Simulation summary

| Compound | Symmetry | Case | Functional | Remark | Result | expt. |
|---|---|---|---|---|---|---|
| Ge2Si | P3m1 | (11-20) surface, 4.0 Å film, hydrogen-capped | DFT (PBE) | - | ionization energy 5.0 eV | - |
| rutile VO2 | P42/mnm | (001) face, 5.7 Å film | DFT (PBEsol) | doubtful: it includes the strain energy of another functional's geometry | surface energy 1.2 J/m2 | - |
| Cd3SeTe2 | I-4m2 | neutral Se vacancy, 30-atom cell | DFT (PBEsol) | - | mean outward shift of the defect site's first shell of neighbours -0.273 Å; largest shift of a host atom 0.773 Å | - |
| Li8TiO6 | P63cm | - | HSE06 hybrid DFT | - | calculated widest gap near the Fermi level 5.883 eV; calculated gap between filled and empty levels 5.883 eV | - |
| ordered In0.5Ga0.5P | R3m | Zn substituting for In (site 1 of 2), 1 in 8 | MACE-MPA-0 (machine-learned potential) | - | substitution energy -0.3 eV | - |
| LaNi2B2C | I4/mmm | neutral B vacancy, 30-atom cell, from the pure elements | DFT (PBEsol) | - | defect formation energy 3.1 eV | - |
| In4TeSe2S | P3m1 | neutral In vacancy (site 2 of 4), 32-atom cell | vdW-DF2 | doubtful: the moment doesn't fit the electron count, so bands are partly filled on this k-mesh | net spin moment of the cell 0.555 μB; largest spin moment on one atom 0.064 μB | - |
| ordered W0.25Mo0.75N | Cm | vanadium substituting for W (site 1 of 2), 1 in 4 | r2SCAN meta-GGA | - | density of states within about 0.4 eV of the Fermi level 0.385 states/eV per atom | - |
| ScCu2N2Cl | P-6m2 | neutral Cl vacancy, 24-atom cell, from the pure elements | DFT (PBEsol) | - | defect formation energy 1.2 eV | - |
| cubic GaAs | - | (110) face, 12.1 Å film | HSE06@PBE | - | electron affinity 3.8 eV | electron affinity 4.07 eV (single crystal, (110) face, photoelectric threshold minus gap) |
| K2Na2H4Se3S | Cm | - | mBJ | - | hole mass (harmonic mean over directions) 1.418 m_e | - |
| ordered Sn0.2Si0.8C | Cm | - | HSE06 hybrid DFT | - | calculated widest gap near the Fermi level 1.813 eV; calculated gap between filled and empty levels 1.813 eV | - |
| ordered Hf0.5Zr0.5O2 | P21 | (001) face, 5.2 Å film | DFT (PBEsol) | - | surface energy 2.2 J/m2 | - |
| ScRu | - | film, in (110) orientation,, about 9 Å thick, with Hf for the outermost Sc | DFT (PBE) | - | mean distance to the nearest neighbour 2.718 Å; height between the outermost atoms 6.716 Å; distance from a replaced site to the nearest atom of the rest of the film 2.688 Å | - |
| spinel Mg2SiO4 | - | - | HSE06@PBE | - | calculated widest gap near the Fermi level 6.690 eV; calculated gap between filled and empty levels 6.690 eV | Mg2SiO4 (forsterite, Pnma): band gap 8.4 eV (single crystal) |
| Mg2Cd2HgSe5 | C2 | - | WC | doubtful: it includes the strain energy of another functional's geometry | energy of formation -0.7 eV/atom | - |